DFT results

1. orthorhombic CoFePd [Imm2], neutral Fe on the Co site, 27 atoms/cell: DFT (PBEsol) average nearest-neighbor outward relaxation at the defect site 0.010 angstrom, displacement d<sub>max</sub> of the most displaced host atom 0.043 angstrom
2. trigonal AlIn<sub>5</sub>N<sub>6</sub> [P3m1], substitutional Pb impurity at the In site (site 1 of 5), 1 of 15 replaced: DFT-LDA calculated occupied-unoccupied gap 0.000 eV
3. cubic C<sub>3</sub>NNb<sub>4</sub> [Pm-3m]: DFT (PBE) atomic volume 11.1 Å3/atom
4. rhombohedral InSbSeTe<sub>2</sub> [R3m]: rev-vdW-DF2 cell parameter a 4.222 angstrom, unit-cell parameter c 29.29 angstrom
5. Ga2Al2AsSb3 [R3m], Sn substituting for Sb (site 3 of 3), 16.7% Sn: DFT (PBEsol) cell parameter a 4.244 angstrom, unit-cell parameter c 42.31 angstrom, ⟨d⟩ from the doped site to its 4 NNs 2.681 angstrom, volumetric strain based on volume per atom 0.036 %
6. tetragonal CGeS<sub>4</sub> [I-4], substitutional Al impurity at the Ge site, 1 of 5 replaced: r2SCAN meta-GGA cell parameter a 5.352 angstrom, unit-cell parameter c 8.232 angstrom, ⟨d⟩ from the doped site to its 4 NNs 2.273 angstrom, volumetric strain based on volume per atom -0.566 %
7. Ca3Ag3P2As [P-62m]: PET-OMAD-S+D3(BJ) (machine-learned potential) atomic volume 18.7 Å3/atom
8. AgCa, thin (001)-oriented layer, thickness of about 14 Å, with substitution of the outermost Ag by Au: r2SCAN meta-GGA electronic density of states near the Fermi level (within about 0.2 eV) 0.576 states/eV per atom
9. rhombohedral Ba<sub>2</sub>F<sub>3</sub>H [R3m], substitutional S impurity at the F site (site 3 of 3), 1 of 12 replaced: vdW-DF2 total magnetization of the cell 1 Bohr magnetons, highest spin moment of any atom 0.502 Bohr magnetons
10. trigonal C<sub>3</sub>GeSi<sub>3</sub>Sn [P3m1], neutral Si on the Sn site, 32 atoms/cell: LAK electronic density of states near the Fermi level (within about 0.4 eV) 0.114 states/eV per atom
11. orthorhombic AlTi [Pmmm], substitutional Cd impurity at the Al site (next to 7 Al and 5 Ti), 1 of 12 replaced: DFT (PBEsol) cell parameter a 3.038 angstrom, b lattice parameter 3.798 angstrom, unit-cell parameter c 8.564 angstrom, ⟨d⟩ from the doped site to its 12 NNs 2.902 angstrom, volumetric strain based on volume per atom 1.151 %
12. monoclinic MgO<sub>4</sub>Zn<sub>3</sub> [Cm], substitutional Mn impurity at the Zn site (site 3 of 3), 1 of 18 replaced: DFT-LDA total magnetization of the cell 4.952 Bohr magnetons, highest spin moment of any atom 4.585 Bohr magnetons
13. monoclinic AlInSe<sub>3</sub> [Cc]: HSE06 hybrid DFT calculated VBM–CBM gap 2.08 eV
14. tetragonal Au<sub>2</sub>KNa<sub>5</sub>O<sub>2</sub> [I4/mmm]: MACE-MPA-0 (machine-learned potential) ΔH<sub>f</sub> -0.86 eV per atom
15. RuRhAl2 [P4/mmm]: SevenNet-0 (machine-learned potential) Voigt–Reuss–Hill shear modulus 57.50 GPa, aggregate Young's modulus Y (VRH) 156.6 GPa, C11 253.9 GPa, C12 158.4 GPa, C13 154.1 GPa, C33 258.1 GPa
16. trigonal B<sub>2</sub>NP [P3m1], (11-20) facet, d<sub>slab</sub> = 4.3 Å: DFT (PBE) mean NN distance 1.600 angstrom, distance between the top and bottom atomic planes of the slab 3.542 angstrom, closest atom–atom distance 1.437 angstrom
17. cubic OS<sub>6</sub>SeZn<sub>8</sub> [F-43m]: PBE+D4+U (remark: doubtful: it includes the strain energy of another functional's geometry) mixing energy relative to Zn<sub>4</sub>SeS<sub>3</sub> and Zn<sub>4</sub>S<sub>3</sub>O in the P-43m structure 24.95 meV per atom
18. orthorhombic BaCl<sub>2</sub> [Pnma], (010) facet, d<sub>slab</sub> = 4.7 Å: DFT (PBEsol) surface energy 0.19 J m-2
19. rhombohedral As<sub>4</sub>Cu<sub>6</sub>Hg<sub>3</sub>S<sub>12</sub> [R3]: r2SCANh+D4 calculated max. energy gap near E<sub>F</sub> 1.224 eV, calculated occupied-unoccupied gap 1.224 eV
20. AlAs, (110) film, about 10 Å thick, with P for the outermost As: DFT (PBE) ionisation energy 5.41 eV
21. cubic BaHfO<sub>6</sub>SrTa [F-43m], substitutional Cr impurity at the Ta site, 1 of 4 replaced: DFT (PBE) (remark: doubtful) electronic density of states near the Fermi level (within about 0.4 eV) 0.144 states/eV per atom, spin polarization near E<sub>F</sub> -16.99 %
22. trigonal CIn<sub>2</sub>S [P3m1], substitutional Ti impurity at the In site (4-fold site), +1% biaxial strain in the (0001) plane (indexed on the ordered cell), 1 in 18: DFT (PBE) (remark: doubtful: it includes the strain energy of another functional's geometry) energy of substitution -1.03 eV
23. MgCu2-type HfMo<sub>2</sub>, neutral Mo on the Hf site, Mo-rich environment, 24 atoms per supercell: r2SCAN meta-GGA formation energy 1.14 eV
24. trigonal As<sub>2</sub>GaIn<sub>2</sub>Sb [P3m1], (11-20) facet, d<sub>slab</sub> = 4.4 Å: HSEsol calculated E<sub>g</sub> (direct) 2.137 eV